Within LDA, a (110)-oriented surface of Al₃CuNi₂ (P4/mmm, no. 123) (4.1 Å film) (remark: doubtful) is found to have a density of states within about 0.2 eV of the Fermi level of 0.521 states/eV per atom. Within r²SCAN+rVV10, Ni₄IrSc₅ (P4/mmm, no. 123) is found to have a density of states within about 0.2 eV of the Fermi level of 0.569 states/eV per atom. Within PBEsol, a (100)-oriented surface of InRh₂Hf₂ (P4/mbm, no. 127) (7.5 Å film) (remark: doubtful) is found to have a density of states within about 0.2 eV of the Fermi level of 0.766 states/eV per atom. The (10-10) surface of Nb2Ni3Si (P63/mmc) (4.2 Å film) was studied in HSE06, where its density of states within about 0.2 eV of the Fermi level equals 0.843 states/eV per atom. A (101̄1)-oriented film of AuRh₂Y₄ (about 12 Å thick (on the ordered crystal's own axes), with La for the outermost Y) was studied in HSE06, where its density of states within about 0.2 eV of the Fermi level equals 0.613 states/eV per atom. Within r²SCAN+D3(BJ)-ATM, a (010)-oriented surface of GaCuAu₄ (Cmmm, no. 65) (5.4 Å film) is found to have a density of states within about 0.2 eV of the Fermi level of 0.318 states/eV per atom. Within LDA, a (112̄0)-oriented surface of CuPtNb (P6̄m2, no. 187) (6.5 Å film) is found to have a density of states within about 0.2 eV of the Fermi level of 0.849 states/eV per atom. The (010) surface of AgAuS2 (C2/m) (7.2 Å film) was studied in HISS, where its density of states within about 0.2 eV of the Fermi level equals 0.351 states/eV per atom. Within PBEsol, a (112̄0)-oriented surface of Cu₇Ag₂ (P3̄1m, no. 162) (4.6 Å film) is found to have a density of states within about 0.2 eV of the Fermi level of 0.389 states/eV per atom. The (100) surface of Hf3Si (I4/mmm) (8.2 Å film) was studied in r²SCAN, where its density of states within about 0.2 eV of the Fermi level equals 0.972 states/eV per atom. Within PBEsol, a (110)-oriented surface of orthorhombic Mo₂C (11.1 Å film) is found to have a density of states within about 0.2 eV of the Fermi level of 0.602 states/eV per atom. Within r²SCAN, PdIr₂Y₄ (R3̄m, no. 166) is found to have a density of states within about 0.2 eV of the Fermi level of 0.479 states/eV per atom. A (100)-oriented surface of Pd₄PtMg (Cmmm, no. 65) (5.9 Å film) was studied in mBEEF, where its density of states within about 0.2 eV of the Fermi level equals 1.077 states/eV per atom. Within PBEsol, Fe₂MoV (P4/mmm, no. 123) is found to have a density of states within about 0.2 eV of the Fermi level of 0.584 states/eV per atom, a mean Fermi velocity of 3.388 10⁵ m/s, a shear modulus (Hill average) of 111.6 GPa, a Young's modulus (Hill average) of 294.1 GPa, an elastic constant C11 of 476.6 GPa and an elastic constant C12 of 153.4 GPa. Within r²SCAN, the (110) surface of NbV4Fe5 (P4/mmm) (4.0 Å film) (remark: doubtful) is found to have a density of states within about 0.2 eV of the Fermi level of 0.788 states/eV per atom, a spin polarisation near the Fermi level of -17.39 % and a largest spin moment on one atom of 2.664 μB. Within r²SCAN, a (112̄0)-oriented surface of NiCoV₂Si₂ (R3̄m, no. 166) (7.6 Å film) is found to have a density of states within about 0.2 eV of the Fermi level of 0.438 states/eV per atom, a spin polarisation near the Fermi level of 9.04 % and a largest spin moment on one atom of 2.195 μB. A free-standing 2D crystal of GeTe (P3m1, no. 156) (3 layers) was studied in vdW-DF-C09, where its density of states within about 0.2 eV of the Fermi level equals 0.140 states/eV per atom. Within r²SCAN+SOC, the (100) surface of CaScPt2Al (I-4m2) (8.3 Å film) is found to have a density of states within about 0.2 eV of the Fermi level of 0.561 states/eV per atom. Within MS1, AlAuHf (P6̄m2, no. 187) is found to have a density of states within about 0.2 eV of the Fermi level of 0.483 states/eV per atom and a mean Fermi velocity of 5.199 10⁵ m/s. A (110)-oriented surface of AuVNb₂ (P4/mmm, no. 123) (4.6 Å film) was studied in r²SCAN, where its density of states within about 0.2 eV of the Fermi level equals 0.859 states/eV per atom. Within r²SCAN, a (001)-oriented surface of RhNb (P2₁/m, no. 11) (9.7 Å film) is found to have a density of states within about 0.2 eV of the Fermi level of 0.745 states/eV per atom. Within N12, LaSb2 (P4/nmm) is found to have a density of states within about 0.2 eV of the Fermi level of 0.744 states/eV per atom. A free-standing 2D crystal of TaZr₂Se₆ (C2/m, no. 12) (2 layers) was studied in LDA, where its density of states within about 0.2 eV of the Fermi level equals 0.361 states/eV per atom. Within HSE03, a (112̄0)-oriented surface of Pd₂MgSr (R3̄m, no. 166) (9.0 Å film) (remark: doubtful) is found to have a density of states within about 0.2 eV of the Fermi level of 0.358 states/eV per atom. A (112̄0)-oriented surface of Bi₂AgNi (P3̄m1, no. 164) (12.9 Å film) was studied in r²SCAN (remark: doubtful), where its density of states within about 0.2 eV of the Fermi level equals 0.420 states/eV per atom. Within HSE06, a (001)-oriented surface of Sn₂IrEu (Cmcm, no. 63) (15.0 Å film) is found to have a density of states within about 0.2 eV of the Fermi level of 0.388 states/eV per atom, a spin polarisation near the Fermi level of 8.17 % and a largest spin moment on one atom of 6.939 μB. Within WC, V8Ru (I4/mmm) is found to have a density of states within about 0.2 eV of the Fermi level of 1.256 states/eV per atom. Within SOGGA, NbAu2 (Cmcm) is found to have a density of states within about 0.2 eV of the Fermi level of 0.587 states/eV per atom. Within r²SCAN, a (110)-oriented surface of PdRhLa₂Ge₄ (Amm2, no. 38) (7.7 Å film) is found to have a density of states within about 0.2 eV of the Fermi level of 0.510 states/eV per atom. A (100)-oriented surface of Ru₃Nb (I4/mmm, no. 139) (7.7 Å film) was studied in optB88-vdW, where its density of states within about 0.2 eV of the Fermi level equals 1.156 states/eV per atom. Within HSE06, a (001)-oriented surface of MoNbSi (Pnma, no. 62) (12.0 Å film) is found to have a density of states within about 0.2 eV of the Fermi level of 0.580 states/eV per atom. Within PBEsol, a (110)-oriented surface of Al₅Co₄V (P4/mmm, no. 123) (7.9 Å film) is found to have a density of states within about 0.2 eV of the Fermi level of 0.704 states/eV per atom.